DFT results

The (10-14) face of rhombohedral KInO2 (potassium indium oxide) [R-3m] was studied in r2SCAN+rVV10, where its surface energy equals 0.8 J/m2. The (0001) face of rhombohedral Mg3Ni3MnO8 (magnesium nickel manganese oxide) [R-3m] was studied in r2SCAN+U, where its surface energy equals 2.2 J/m2. Within r2SCAN, triclinic Cu7Ga5 intermetallic [P-1] is found to have a volume of 13 Å³/atom. Within PBEsol, orthorhombic La3Co2Sn7 intermetallic [Cmmm] is found to have a calculated band gap of 0.0 eV. Cu2ZnSnTe2Se2 [C2] was studied in HSE06+D3, where its net moment equals 0.0 μB/atom. Within r2SCAN+rVV10, tetragonal NiLi2OF2 [P4/nmm] is found to have a shear modulus of 73 GPa and a Young's modulus of 181 GPa. orthorhombic NdNiSnH (neodymium nickel tin hydride) [Pnma] was studied in r2SCAN+rVV10, where its elongation of the equilibrium shape equals 1.06, its flatness of the equilibrium shape equals 1.001, its share of the equilibrium shape on its main form of face equals 25 %, its mean surface energy of the equilibrium shape equals 1.33 J/m², its formation energy of a 5 nm particle equals -0.504 eV per atom and its sphericity of the equilibrium shape equals 0.96. Within r2SCAN+U+rVV10, the (110) surface of LiMo2O4 [Imma] is found to have a surface energy of 1.4 J/m2.